r²SCAN+rVV10 predicts that a free-standing (001) slab of monoclinic (P21/c) Hf₀.₅Zr₀.₅O₂ with 6 cation layers (Hf and Zr planes in alternation, 2×1 cell, bare slab, 2 In substituted for Hf and 1 O vacancy per 53 Å² cell, dopants in the surface cation layer of the pre-doping lower-vacuum-level face) (remark: not checked against measurements) has an average effective coordination number (ECN) of indium atoms of 4.3, a mean In–ligand bond length of 2.078 Å, a ⟨q_Bader⟩ of In of 1.89 e, a minimum distance between indium atoms of 3.81 Å, a min. V_O–In spacing of 2.29 Å and a change in bond vectors far from the dopant atoms (mean) of 0.01 Å.